Crystal & Symmetry & lab value & Functional & Result \\
\hline
NaAlSiS4 & I-4 & - & r2SCAN & ρ$_{calc}$ 2.08 g/cm^3; formation energy ΔE$_{cp}$ relative to the most competing phases 2 meV atom⁻¹; cohesive energy per atom 4.16 eV per atom \\
Cs2BaO2 & Pbcn & - & r2SCAN+rVV10 & ρ$_{calc}$ 5.26 g/cm^3; formation energy ΔE$_{cp}$ relative to the most competing phases 48 meV atom⁻¹; cohesive energy per atom 3.70 eV per atom \\
α-Ta2C & P-3m1 & density 15.1 g/cm³ (298 K); Ta2C (hexagonal): cohesive energy 8.58 eV per atom (atomization energy from thermochemical data at 298 K) & r2SCAN & ρ$_{calc}$ 14.99 g/cm^3; formation energy ΔE$_{cp}$ relative to the most competing phases -109 meV atom⁻¹; cohesive energy per atom 8.54 eV per atom; DOS at the Fermi level 0.21 per eV per atom \\
Lu$_{2}$Ir$_{2}$Al & Immm, No. 71 & - & PBEsol & ρ$_{calc}$ 13.44 g/cm^3; DOS at the Fermi level 0.44 per eV per atom \\